When Sr2OsO2S2 (Imm2, #44) is calculated with MACE-MPA-0 (machine-learned potential), the volume is 19.1 Å³ per atom.